DFT results

We ran PET-OMat-S (machine-learned potential) on cubic Cl6Rb2W [Fm-3m] (on the lattice of Rb2WBr6) and found that its bulk modulus B0 is 4 GPa.
We ran DFT-r2SCAN on tetragonal FeSb2 [I4/mcm] (remark: not the ground state) and found that its density of states within about 0.2 eV of the Fermi energy is 0.484 states/eV per atom, its degree of spin polarisation around EF is -14.23 % and its maximum spin magnetic moment on a single atom is 2.604 Bohr magnetons.
We ran HSE06@PBE on a sheet of CdPb3O4 (remark: doubtful) and found that its CBM depth below vacuum is 2.14 eV.
When trigonal Al3As2P [P3m1] is calculated with SevenNet-0 (machine-learned potential), the cell volume per atom is 22.6 Å³/atom.
We ran PW91 on a sheet of CdPb5O6 (+1% uniaxial strain in its plane, at right angles to a shortest lattice vector) (remark: doubtful) and found that its CBM depth below vacuum is 2.33 eV.
We ran HSE06@PBE on tetragonal GaInSe4Tl2 [I-42m] (+3% uniaxial strain along [001]) and found that its theoretical direct band gap is 1.266 eV.
When TaTiRu2 [P4/mmm] (+3% biaxial strain in the (100) plane, other dimensions held) is calculated with LAK, the density of states within about 0.2 eV of the Fermi energy is 0.719 states/eV per atom.
We ran DFT-PBEsol on trigonal B5CHf2Zr4 [P3m1] (-3% uniaxial strain along [0001]) and found that its cell volume per atom is 13.7 Å³/atom.
When tetragonal Al3Cu [I4/mmm] is calculated with DFT-PBE, the density of states within about 0.2 eV of the Fermi energy is 0.340 states/eV per atom, the average Fermi velocity is 12.78 10⁵ m/s, the direction-averaged Drude plasma frequency is 10.36 eV, the Drude plasma frequency for light polarized in the basal plane is 10.55 eV, the intraband plasma energy for polarisation parallel to the c axis is 9.956 eV and the direction-averaged ρλ is 6.296 10⁻¹⁶ Ω m².
We ran DFT-PBE on a two-dimensional structure of S2Sn (remark: without LO-TO splitting) and found that its maximum zone-center phonon frequency (no LO-TO splitting) is 345 cm-1.
When orthorhombic HgMgTe3Zn [C222] is calculated with DFT-PBE (remark: doubtful: it includes the strain energy of another functional's geometry), the E − E(Imm2 ordering) is 0.522 meV per atom.
When monoclinic InN6Sc3Y2 [Cm] (-3.6% biaxial strain in the (001) plane) is calculated with DFT-PBE (remark: doubtful: the gap is so narrow that the bands may be inverted), the CBM effective mass is 0.25 m0.